First-principles data

Compound & Space group & System & Functional & Remark & E$_f$ [eV atom⁻¹] \\
\hline
SrPb$_2$B$_3$P$_3$O$_{15}$ & C2 & - & optB86b-vdW & doubtful: it includes the strain energy of another functional's geometry & -2.48 \\
TiVO3 & R3c & - & OFR2 & not the ground state; doubtful: it includes the strain energy of another functional's geometry & -2.77 \\
Sc$_3$CF$_3$ & R$\bar{3}$ & two-dimensional (2D) nanosheet, 1 layer thick & rVV10 & - & -2.53 \\
BaCuAgO2 & C2/c & - & DFT-LDA & doubtful: it includes the strain energy of another functional's geometry & -1.48 \\
PtNiS4 & P2/m & sheet, 1 layer & r2SCAN+D3(BJ) & - & -0.34 \\
Co5NiIn2 & I4/mmm & - & r2SCAN meta-GGA & doubtful: it includes the strain energy of another functional's geometry & 0.19 \\
TiMo$_4$S$_8$Se$_2$ & Cm & - & DFT-LDA & doubtful: it includes the strain energy of another functional's geometry & -1.06 \\
Zn$_4$Sn$_3$SiP$_8$ & C2 & - & DFT (PBEsol) & - & -0.20 \\
Ga$_4$Al$_2$AsSb$_5$ & C2 & - & HSE06 hybrid DFT & - & -0.29 \\
benitoite-type BaSi$_4$O$_9$ & - & - & SevenNet-l3i5 (machine-learned potential) & - & -2.84 \\
Ti$_4$AlC$_2$S & P$\bar{6}$m2 & - & PET-MAD-S 1.6 (machine-learned potential) & - & -1.13 \\
GaAlSe$_3$ & Cmc2$_1$ & - & SCAN & doubtful: it includes the strain energy of another functional's geometry & -0.71 \\
ordered Hg$_{0.4}$Zn$_{0.6}$Se & Imm2 & - & SevenNet-0 (machine-learned potential) & - & -0.50 \\
ScRhPtZn & F$\bar{4}$3m & - & DFT (PBEsol) & - & -0.87 \\
BaAl$_2$Ti$_2$O$_8$ & P$\bar{3}$ & - & r2SCAN meta-GGA & - & -3.31 \\
Mg$_3$Cd$_4$ZnO$_8$ & Pmm2 & - & DFT (PBEsol) & - & -1.68 \\
Hf$_3$Te$_2$ & I4/mmm & - & SevenNet-0 (machine-learned potential) & doubtful: it includes the strain energy of another functional's geometry & -0.62 \\
Co$_7$IrGe$_8$ & R3 & - & SevenNet-0 (machine-learned potential) & - & -0.24 \\
ScHfIrPd & F-43m & - & vdW-DF-C09 & doubtful: it includes the strain energy of another functional's geometry & -0.93 \\
Y$_2$Te$_3$ & Fddd & - & vdW-DF3-opt2 & doubtful: it includes the strain energy of another functional's geometry & -1.45 \\
Tl3WO3F3 & R3 & - & SCAN+rVV10 & doubtful: it includes the strain energy of another functional's geometry & -2.05 \\
TaPt$_8$ & I4/mmm & - & DFT (PBEsol) & - & -0.43 \\
YScPt$_2$ & Fm$\bar{3}$m & - & DFT (PBEsol) & - & -1.14 \\
HfMoN$_2$ & Pnma & - & BLYP & doubtful: it includes the strain energy of another functional's geometry & -1.21 \\
Sc$_4$FeTe & C2/c & - & HSE06 hybrid DFT & doubtful: it includes the strain energy of another functional's geometry & -0.33 \\
Pt$_2$Au & P$\bar{3}$m1 & - & PET-OMat-S (machine-learned potential) & - & 0.02 \\
BiSbSi$_2$O$_7$ & C2 & - & DFT (PBEsol) & - & -2.15 \\
Cu$_2$ZnSiSe$_2$Te$_2$ & Fmm2 & - & r2SCAN meta-GGA & - & -0.34 \\
Ti$_6$Co$_7$Al$_{16}$ & Fm$\bar{3}$m & - & r2SCAN meta-GGA & doubtful: it includes the strain energy of another functional's geometry & -0.51 \\
Rh$_3$S$_8$ & R$\bar{3}$ & - & PET-MAD-S 1.6 (machine-learned potential) & - & -0.54 \\
InGa$_5$PAs$_5$ & Cm & - & r2SCAN meta-GGA & - & -0.44 \\
PbTe3 & P4/nmm & - & r2SCAN+rVV10 & doubtful: it includes the strain energy of another functional's geometry & -0.16 \\